Compound	Space group	Theory	Mean-field Curie temperature from energy mapping [K]
rhombohedral chromium(III) chloride	R-3	r2SCAN+U+rVV10 fit to orders, mean field	63